First-principles data

r2SCAN meta-GGA predicts that zirconium cobalt germanide (Zr6Co16Ge7) [No. 225] has a G-modulus of 102 GPa and a Young's modulus of elasticity of 256 GPa.
r2SCAN meta-GGA predicts that Tl4Sr8InNb10ReO40 [No. 83] has a ΔEf of -2.78 eV/atom.
r2SCAN+rVV10 gives IrTe2 [P-3m1] a ΔEf of -0.30 eV/atom.
r2SCAN meta-GGA predicts that Ag32Cu15Ge2O4(PO4)15 [No. 1] (remark: or more) has an electron effective mass in the heaviest direction of 50 m0 and a highest hole effective mass in any crystal direction of 50 m0.
HSE06 hybrid DFT gives SrCa2(OH)F5 [No. 166] a calculated direct band gap of 6.58 eV.
HSE06 hybrid DFT predicts that zinc aluminum tin arsenide (Zn3Al2Sn3As8) [No. 217] has a calculated direct band gap of 0.85 eV.
r2SCAN meta-GGA gives the (0001) surface of Ti5Si3N [P63/mcm] a work function φ of 3.33 eV.
r2SCAN+rVV10 gives cesium barium tantalum oxide (Cs5Ba4Ta4O16) [No. 65] a D_calc of 6.02 g/cm³, an energy above the lowest-energy combination of other phases of 36 meV/atom, a cohesive energy of the solid of 6.04 eV/atom and a D(EF) of 0.05 per eV per atom.
r2SCAN+rVV10 predicts that KCu2PSe4 [No. 152] has a D_calc of 4.65 g/cm³, an energy above the lowest-energy combination of other phases of 29 meV/atom and a cohesive energy of the solid of 3.40 eV/atom.
r2SCAN meta-GGA gives tantalum tungsten gallium boride (TaW2Ga2B4) [No. 71] a mean atomic volume of 10.8 Å³/atom.
HSE06, as a correction to r2SCAN+rVV10 gives the (100) surface of neodymium rhodium oxide (NdRhO3) [No. 62] (remark: about 1.4 eV less on a face of like energy; 4f levels left out) an ionization energy I from DFT-HSE06 of 5.34 eV and an E_vac − E_CBM (HSE06, most stable face) of 2.70 eV.
r2SCAN+rVV10 gives scandium bismuth antimonide (Sc4BiSb3) [No. 221] a ΔEf of -1.06 eV/atom.
r2SCAN meta-GGA predicts that manganese iron vanadium nitride (Mn15FeV4N20) [No. 81] has a largest atom-resolved magnetic moment of 3.49 μ_B, a magnetization of 0.34 T and a magnitude of the spin polarisation of the Fermi-level density of states of 97 %.
derived from a search for surface states (r2SCAN) predicts that ZnAl2P2S [No. 156] has a surface-to-bulk band gap ratio (semilocal DFT) of 72 %.
r2SCAN+rVV10 gives KNaSr2Ir6Si6 [No. 99] a mean atomic volume of 19.0 Å³/atom.
r2SCAN+rVV10 predicts that cesium hafnium tantalum telluride (Cs2Hf11TaTe8) [No. 65] has a ΔEf of -0.74 eV/atom.
HSE06 hybrid DFT predicts that BiIn2SbS6 [No. 31] has a calculated energy band gap of 2.14 eV.
r2SCAN meta-GGA predicts that NiPt2 [P-3m1] has a G-modulus of 86 GPa and a Young's modulus of elasticity of 228 GPa.
r2SCAN meta-GGA gives the (001) surface of CsNb2O5 [Pnma] (slab: large) a r²SCAN adsorption energy of CO of -0.19 eV.
r2SCAN+rVV10 predicts that LiNiSn intermetallic [No. 216] has a magnetic moment per atom of 0.00 μB per atom.
r2SCAN+U+rVV10 gives W3Sb2O12 [No. 173] a D_calc of 5.86 g/cm³.
r2SCAN meta-GGA predicts that neodymium palladium oxide (Nd2Pd2O7) [No. 227] (remark: 4f levels left out) has a calculated energy band gap of 0.92 eV.
r2SCAN+rVV10 predicts that tin telluride (Sn3Te) [No. 123] has a D_calc of 6.81 g/cm³, an energy above the lowest-energy combination of other phases of 67 meV/atom, a cohesive energy of the solid of 3.30 eV/atom and a D(EF) of 0.37 per eV per atom.
the RPA on formation and cohesion (on r2SCAN's orbitals) predicts that nickel gallium germanide (NiGaGe) [No. 216] has a ΔEf^RPA of -0.25 eV/atom and an E_coh (RPA) of 3.87 eV/atom.